With r²SCAN, we obtain for potassium incorporated on the strontium sublattice in Cu$_{2}$AgSrSb$_{2}$ (space group No. 164) (1 of 4 replaced) a DOS near E$_{F}$ (about ±0.4 eV) of 0.388 states/eV per atom. Calculations on antimony incorporated on the sulfur sublattice (site 7 of 7) in ordered NbWS$_{3.5}$Se$_{0.5}$ (space group No. 156) (Sb doping level: 14.3%) with r2SCAN+rVV10 yield a DOS near E$_{F}$ (about ±0.4 eV) of 0.296 states/eV per atom. With GAM, we obtain for a (0001)-oriented surface of Zn$_{4}$AgAu$_{2}$ (space group No. 166) (6.9 Å slab) a DOS near E$_{F}$ (about ±0.2 eV) of 0.409 states/eV per atom. With HISS, we obtain for a (110)-oriented surface of AuRhZr (space group No. 107) (12.1 Å slab) a DOS near E$_{F}$ (about ±0.2 eV) of 0.322 states/eV per atom. Calculations on a (100)-oriented surface of PdCs$_{2}$I$_{2}$Cl$_{4}$ (space group No. 139) (16.1 Å slab) with HSE06 yield an average nearest-neighbour interatomic distance of 2.693 Å, a separation of the film's two opposite outermost atomic planes of 15.30 Å and a minimum interatomic distance of 2.299 Å. With HSEsol, we obtain for Be substituting for Ni in NiSi2 (space group Fm-3m) (1 in 8) a DOS near E$_{F}$ (about ±0.4 eV) of 0.233 states/eV per atom. Calculations on a (001)-oriented surface of cesium ozonide (space group No. 14) (7.7 Å slab) with r²SCAN (remark: doubtful: it includes the strain energy of another functional's geometry) yield a γ$_{surf}$ of 0.1 J m⁻². With HSE06, we obtain for a (100)-oriented surface of ZnLiNaO$_{2}$ (space group No. 12) (10.5 Å slab) a calculated E$_{g}$ (direct) of 3.393 eV. Calculations on a (11$\bar{2}$0)-oriented slab of LuFrSe$_{2}$ (thickness ≈ 8 Å, indices referred to the ordered cell, Tl substituted for the outermost Fr) with HSEsol yield an ionization energy of 5.5 eV. With MACE-MPA-0 (machine-learned potential), we obtain for Ni$_{4}$PdMn (space group No. 99) a volume per atom of 12 A^3/atom. With r2SCAN+rVV10, we obtain for selenium incorporated on the tellurium sublattice in MnSc$_{2}$TeO$_{8}$ (space group No. 65) (1 of 4 replaced) a calculated largest gap near E$_{F}$ of 1.200 eV and a calculated gap between the highest occupied and lowest unoccupied levels of 1.200 eV. Calculations on Ti4CuGaN2 (space group P-6m2) with r²SCAN yield a unit cell dimension a of 2.983 Å and a c-axis length of 13.12 Å.